Within r2SCAN ΔSCF on r2SCAN+rVV10 geometries, an O atom (in C5H7O2; bonded to C, and to 2 La of the surface) of reacted acetylacetone (enol) (split into C5H7O2 (on La) and H (on O)) on hydroxylated hexagonal La2O3(0001), with 10.0 OH per nm² (coverage 0.83 per nm²) (remark: not checked against measurements; one of several forms of this termination; the surface is metastable, as it has a lower form; other products may be lower) is found to have an initial-state part of the O 1s shift (relative to O bonded to C in gaseous Hacac) of -0.49 eV.

Within r2SCAN ΔSCF on r2SCAN+rVV10 geometries, an O atom (in C10H10O3Y; bonded to 2 O) of the adsorbed product of the step O-Y(C5H5)2* + O3 → O-Y(C5H5)(C5H5O3)* (earlier: YCp3 binds at O-H and loses Cp as CpH) on (101)-oriented α-cristobalite SiO2 with a single-silanol surface concentration of 4.9 × 10¹⁴ cm⁻² (coverage 0.61 per nm²) (remark: its lab check passed, but had no case like this; the product may have lower forms) is found to have an O 1s BE shift from the substrate line (initial-state part only) of 2.66 eV.